According to MACE-MPA-0 (machine-learned potential), tetragonal FeMn2V3 in P4/mmm has a shear modulus (Hill average) of 99.86 GPa, a Young's modulus (Hill average) of 261.3 GPa, an elastic constant C11 of 386.6 GPa, an elastic constant C12 of 144.3 GPa, an elastic constant C13 of 147.6 GPa and an elastic constant C33 of 392.6 GPa.
At the MACE-MPA-0 (machine-learned potential) level, tetragonal Sc2YMgO in P4/mmm shows a shear modulus (Hill average) of 46.08 GPa, a Young's modulus (Hill average) of 117.1 GPa, an elastic constant C11 of 116.5 GPa, an elastic constant C12 of 77.73 GPa, an elastic constant C13 of 58.57 GPa and an elastic constant C33 of 141.6 GPa.
At the MACE-MPA-0 (machine-learned potential) level, monoclinic Ag2PbSiSTe3 in Cm shows a shear modulus (Hill average) of 7.50 GPa, a Young's modulus (Hill average) of 20.53 GPa, a Poisson's ratio (Hill average) of 0.369, a longitudinal speed of sound in a polycrystal of 2.444 km/s, a transverse speed of sound in a polycrystal of 1.114 km/s and an elastic Debye temperature of 120.7 K.
At the PET-OMAD-S (machine-learned potential) level, WRuN in P2/m shows a shear modulus (Hill average) of 135.5 GPa, a Young's modulus (Hill average) of 356.3 GPa, a Poisson's ratio (Hill average) of 0.315, a longitudinal speed of sound in a polycrystal of 5.868 km/s, a transverse speed of sound in a polycrystal of 3.050 km/s and an elastic Debye temperature of 452.0 K.
At the LDA level, tetragonal ZnLiCsO2 in I-4m2 shows a shear modulus (Hill average) of 35.51 GPa, a Young's modulus (Hill average) of 90.80 GPa, an elastic constant C11 of 163.7 GPa, an elastic constant C12 of 26.39 GPa and an elastic constant C13 of 35.28 GPa.
At the PET-OMat-S (machine-learned potential) level, rhombohedral LiNaRbSb in R3m shows a shear modulus (Hill average) of 7.51 GPa, a Young's modulus (Hill average) of 18.73 GPa, an elastic constant C11 of 36.46 GPa, an elastic constant C12 of 7.81 GPa, an elastic constant C13 of 2.69 GPa and an elastic constant C33 of 18.78 GPa.
According to PET-OMat-S (machine-learned potential), HfIn2Ga in I-4m2 has a shear modulus (Hill average) of 32.31 GPa, a Young's modulus (Hill average) of 84.79 GPa, an elastic constant C11 of 108.2 GPa, an elastic constant C12 of 65.75 GPa, an elastic constant C13 of 52.66 GPa and an elastic constant C33 of 119.1 GPa.
At the MACE-MPA-0 (machine-learned potential) level, orthorhombic CuTiB in Cmcm shows a shear modulus (Hill average) of 89.09 GPa, a Young's modulus (Hill average) of 227.2 GPa, a Poisson's ratio (Hill average) of 0.275, a longitudinal speed of sound in a polycrystal of 6.807 km/s, a transverse speed of sound in a polycrystal of 3.793 km/s and an elastic Debye temperature of 566.7 K.